DFT results

compound, space group, case, theory, remark, result
LaV6Sn6(10-11) surface, P6/mmm, thickness t = 12.7 Å, PBEsol, -, average DOS within approximately ±0.2 eV of the Fermi level 0.715 states/eV per atom
ScHf4Zn5(1 1 0) surface, P4/mmm, thickness t = 4.6 Å, r2SCAN, -, average DOS within approximately ±0.2 eV of the Fermi level 0.949 states/eV per atom
Y6MnAs2(10-10) surface, P-62m, thickness t = 6.7 Å, r2SCAN, -, average DOS within approximately ±0.2 eV of the Fermi level 0.712 states/eV per atom; maximum atom-resolved spin moment 3.935 μB
La3Pt4Ge2, C2/m, -, vdW-DF-cx, -, average DOS within approximately ±0.2 eV of the Fermi level 0.657 states/eV per atom
Sc3Pt2(10-10) surface, P-3m1, thickness t = 15.7 Å, r²SCAN+rVV10, -, average DOS within approximately ±0.2 eV of the Fermi level 0.717 states/eV per atom
CuAl3, R-3m, -, MS-B86bl, -, average DOS within approximately ±0.2 eV of the Fermi level 0.364 states/eV per atom
ordered Ta0.8Nb0.2Mo(1 0 1) surface, P4/mmm, thickness t = 9.4 Å, r2SCAN, -, average DOS within approximately ±0.2 eV of the Fermi level 0.823 states/eV per atom
IrPd5(11-20) surface, P-6m2, thickness t = 8.2 Å, LDA, -, average DOS within approximately ±0.2 eV of the Fermi level 1.963 states/eV per atom
Zr3Sn(0 0 1) surface, Cmcm, thickness t = 7.7 Å, MGGAC, -, average DOS within approximately ±0.2 eV of the Fermi level 1.154 states/eV per atom
Ti3NiS6(11-20) surface, R-3, thickness t = 8.6 Å, vdW-DF2, -, average DOS within approximately ±0.2 eV of the Fermi level 0.424 states/eV per atom
Ir2Sn3(1 0 0) surface, C2/c, thickness t = 9.9 Å, PBEsol, -, average DOS within approximately ±0.2 eV of the Fermi level 0.499 states/eV per atom
SrPd2Ge2(1 0 0) surface, I4/mmm, thickness t = 6.6 Å, r²SCAN+rVV10, -, average DOS within approximately ±0.2 eV of the Fermi level 0.502 states/eV per atom
PtAuCuIn(1 0 0) surface, I-4m2, thickness t = 8.0 Å, r²SCAN+SOC, -, average DOS within approximately ±0.2 eV of the Fermi level 0.336 states/eV per atom
TiTaNbRu3(1 1 0) surface, P4mm, thickness t = 6.5 Å, PBEsol, doubtful, average DOS within approximately ±0.2 eV of the Fermi level 0.898 states/eV per atom
BaMnRhP2, I-4m2, -, PBEsol, -, average DOS within approximately ±0.2 eV of the Fermi level 0.502 states/eV per atom; VRH shear modulus G 54.93 GPa; VRH-averaged elastic modulus E 138.0 GPa; C11 197.9 GPa; C12 75.36 GPa; C13 58.97 GPa
AuSb, R-3m, "(11-20) surface, 8.2 Å film", HSE06, -, average DOS within approximately ±0.2 eV of the Fermi level 0.271 states/eV per atom